Calculations on CeZnIn (space group P6_3/mmc) with r²SCAN yield a plasma frequency of 1.80 eV, a rms Fermi velocity of 2.91 ×10⁵ m/s, a resistivity times mean free path of 51.0 ×10⁻¹⁶ Ω m², a lowest plasma frequency of 1.62 eV, a highest plasma frequency of 1.88 eV and a resistivity times mean free path along best axis of 50.2 ×10⁻¹⁶ Ω m². Calculations on La2Cu4ZnGa3 (space group P-4m2) with r²SCAN yield a plasma frequency of 4.21 eV, a rms Fermi velocity of 4.20 ×10⁵ m/s, a resistivity times mean free path of 13.2 ×10⁻¹⁶ Ω m², a lowest plasma frequency of 3.36 eV, a highest plasma frequency of 4.58 eV and a resistivity times mean free path along best axis of 11.2 ×10⁻¹⁶ Ω m².